Simulation summary

orthorhombic WNi3 (Pmmn) by r2SCAN → volume 11.6 Å³/atom
trigonal TlPtPO6 (P312) by vdW-DF2 → calculated band gap 0.33 eV